First-principles data

Ag4Al3La2Zn (space group P-4m2, tetragonal) / r2SCAN / plasma frequency 4.12 eV / rms Fermi velocity 4.35 ×10⁵ m/s / resistivity times mean free path 14.0 ×10⁻¹⁶ Ω m² / lowest plasma frequency 3.40 eV / highest plasma frequency 4.43 eV / resistivity times mean free path along best axis 11.9 ×10⁻¹⁶ Ω m²